Within AM05, SrCaFeGeO6 (F-43m) (on the lattice of SrCaFeSnO6) is found to have a magnetization M of 0.40 Bohr magnetons per atom.